PBE0-D3(BJ)//ωB97X-D3(BJ) predicts that gaseous OsS (name: osmium monosulfide) (remark: not checked against measurements; includes a large, rough spin-orbit shift) has a vertical electron affinity of 2.22 eV, an adiabatic electron affinity of 2.23 eV and an anion vertical detachment energy of 2.24 eV.
harmonic transition-state theory on r2SCAN+rVV10//rev-vdW-DF2 predicts that the surface reaction CH₃O_ads → CH₃_ads + O_ads on RhAl(110), Al/Rh termination (remark: the same calculation in rev-vdW-DF2 missed its lab check on barriers) has a log10 of the forward rate constant in s⁻¹ (200 °C) of -0.5, a log10 of the forward rate constant in s⁻¹ (300 °C) of 1.9, a log10 of the forward rate constant in s⁻¹ (400 °C) of 3.5 and a log10 of the backward rate constant in s⁻¹ (300 °C, per site at unit coverages) of -2.8.
rev-vdW-DF2//r2SCAN+rVV10 predicts that the removal of one surface atom as InF3(g) on initially bare bixbyite In2O3(111), after adsorbing 10.1 HF per nm² (1.78 nm² cell) (remark: not checked against measurements; a rebuilt layer, which a real surface needn't reach; an upper bound) has a removal energy (at the easiest site found, with any ligands taken from the surface) of 3.23 eV.
ωB97X-D3(BJ) predicts that an intermediate of the gas-phase ligand exchange HfF4 + Al(C2H5)3 → Hf(C2H5)F3 + Al(C2H5)2F (singlet, with both the old and the new bonds) has an entropy at 298 K and 1 bar relative to the separated reactants of -186.7 J/(mol K), a Hf-Al distance (additional bond between the two reactants) of 2.69 Å, a Hf-Al Mayer bond order (additional bond between the two reactants) of 0.16, a Hf-C distance (additional bond between the two reactants) of 2.60 Å, a Hf-C Mayer bond order (additional bond between the two reactants) of 0.34 and a total Hirshfeld charge on the first reactant's atoms of -0.22 e.
LDA predicts that wurtzite-type GaN with scandium substituted on 8.33% of the cation sites (film orientation (0001), +3% biaxial strain, Ga₄₄Sc₄N₄₈ simulation cell, one quasi-random structure) (remark: the same calculation in r2SCAN+rVV10 missed its lab check) has an optical permittivity perpendicular to c of 6.05 and an optical permittivity along c of 6.07.
PBE0-D3(BJ) predicts that gaseous Ge(nPr)4 has a dipole moment of 0.00 D, a HOMO energy of -7.38 eV, a computed HOMO-LUMO gap of 7.12 eV, a zero-point energy of 986.2 kJ/mol, a standard entropy at 298 K of 591 J/(mol K) and a harmonic wavenumber of the strongest infrared band of 3113 cm-1.
dielectric-dependent range-separated hybrid r2SCAN predicts that free-standing 2H-MoTe₂ monolayer with Mn at the Mo site has a most stable charge with Fermi level in mid gap of 0.00 e, a highest stable charge of 1 e and a lowest stable charge of -1 e.
ωB97M-V//ωB97X-D3(BJ) gives the reactant complex of the gas-phase ligand exchange Ru(C2H5)Cp(CO)2 + AlCl3 → RuCpCl(CO)2 + Al(C2H5)Cl2 (spin multiplicity 1) (remark: not checked against measurements) an enthalpy at 298 K relative to the separated reactants of -59.4 kJ/mol.